Calculated properties

formula  space group  method  remark  enthalpy of formation [eV/atom]
CuTeAsSe  R3m  rVV10  doubtful: it includes the strain energy of another functional's geometry  0.05
KLi2LaCl6  R3  PBEsol  -  -2.10
Na2CaMnP2O8  P-3m1  r2SCAN  -  -2.64
Ni3Au3Sn2  Pm  vdW-DF-cx  doubtful: it includes the strain energy of another functional's geometry  -0.02
Lu6TaO12  R-3  r2SCAN  doubtful: it includes the strain energy of another functional's geometry  -3.67
Bi9Se4S2  P-1  PET-OMAD-S (machine-learned potential)  -  -0.23
C16H14IN3Se2  P1  HSE06+D3(BJ)  doubtful: it includes the strain energy of another functional's geometry  0.06
Ag2SrSnSe4  I-42m  BLYP  doubtful: it includes the strain energy of another functional's geometry  -0.67